First-principles data

formula & symmetry & case & experiment & functional & remark & result \\
\hline
ferropseudobrookite (iron dititanate) & - & neutral native oxygen interstitial, vs. pure elements, 48 atoms/cell & - & GGA-PBEsol & - & E$_{form}$ -0.59 eV \\
tetragonal Cs$_2$GeCl$_4$Br$_2$ & I4/mmm, no. 139 & (100)-oriented surface, 11.1 Å thin film & - & r2SCAN meta-GGA & - & theoretical lowest direct bandgap 2.109 eV \\
NbNiSi2 & P4/nmm & (100) surface, 8.9 Å film & - & HSE06 hybrid DFT & - & magnetic moment 0.22 μ_B/atom \\
orthorhombic CoPd$_2$ intermetallic & Immm, no. 71 & (001)-oriented surface, 12.1 Å thin film & - & r2SCAN meta-GGA & - & N(E) within ~0.2 eV of E$_F$ 0.620 states/eV per atom; electron spin polarization in an energy window around E$_F$ -58.50 %; largest local spin magnetic moment μ$_{spin}$ 2.285 μ_B \\
tetragonal Mg$_4$AlSn intermetallic & P4/mmm, no. 123 & (101)-oriented surface, 7.7 Å thin film & - & vdW-DF-C09 & - & N(E) within ~0.2 eV of E$_F$ 0.239 states/eV per atom \\
trigonal barium manganese tungsten oxide Ba$_3$Mn$_2$WO$_9$ & P$\bar{3}$m1, no. 164 & neutral lithium in an interstitial position, vs. pure elements, 30 atoms/cell & - & HSE06 hybrid DFT & doubtful: it includes the strain energy of another functional's geometry & E$_{form}$ -0.23 eV \\
orthorhombic V$_{11}$Ru intermetallic & Immm, no. 71 & (001)-oriented surface, 18.7 Å thin film & - & r2SCAN meta-GGA & - & specific surface energy 2.85 J m⁻² \\
Ir2Pt & P-3m1 & - & - & HSE06 hybrid DFT & doubtful: it includes the strain energy of another functional's geometry & formation enthalpy 0.05 eV per atom \\
cubic Ti$_2$CrCo intermetallic & Fm$\bar{3}$m, no. 225 & zirconium incorporated on the titanium sublattice, on 1 of 16 sublattice sites & - & GGA-PBEsol & - & N(E) within ~0.4 eV of E$_F$ 1.072 states/eV per atom; electron spin polarization in an energy window around E$_F$ -25.85 %; largest local spin magnetic moment μ$_{spin}$ 0.577 μ_B \\
orthorhombic Pt$_3$Ni intermetallic & Pmmm, no. 47 & (110)-oriented surface, 4.4 Å thin film & - & HSE12 & doubtful & electron spin polarization in an energy window around E$_F$ -26.63 % \\
tetragonal IrNiCu$_4$ intermetallic & P4/mmm, no. 123 & - & - & SevenNet-l3i5 (machine-learned potential) & - & elastic stiffness constant C$_{44}$ 84.78 GPa; ν$_{VRH}$ 0.363; aggregate compressional wave velocity V$_P$ 4.673 km s⁻¹; v$_t$ (polycrystal) 2.164 km s⁻¹; θ$_D$ from the mean sound velocity 315.0 K \\
orthorhombic Li$_2$SOH$_2$ & Pmn2$_1$, no. 31 & - & - & GGA-PBEsol & - & ε$_∞$ (isotropic average) 3.217; direction-averaged n(0) 1.794 \\
trigonal calcium bismuth selenide Ca$_2$Bi$_2$Se$_5$ & P$\bar{3}$m1, no. 164 & magnesium incorporated on the bismuth sublattice, on 1 of 8 sublattice sites & - & DFT-LDA & doubtful & net spin magnetization integrated over the cell 0.001 μ_B; largest local spin magnetic moment μ$_{spin}$ 0.000 μ_B \\
hcp ruthenium & - & (10$\bar{1}$1)-oriented surface, 6.1 Å thin film & - & HSE06 hybrid DFT & - & N(E) within ~0.2 eV of E$_F$ 1.077 states/eV per atom \\
GaAl4NAs4 & Cm & neutral Al vacancy (site 1 of 4), 50-atom cell & - & MS-B86bl & - & theoretical widest band gap in the vicinity of the Fermi level 0.375 eV; theoretical HOMO-LUMO energy gap ΔE$_{HL}$ 0.000 eV \\
β-molybdenum monoboride & - & (100)-oriented surface, 9.4 Å thin film & bulk MoB (β, Cmcm): band gap = 0 eV (metallic, no gap) & AM05 & - & theoretical band gap 0.00 eV \\